Calculated properties

* 4H-silicon carbide, lithium atom occupying a silicon lattice site, polytype 4H, cubic (k) Si lattice site, charge state q = -3: r2SCAN displacement of Li from the lattice site 0.01 Å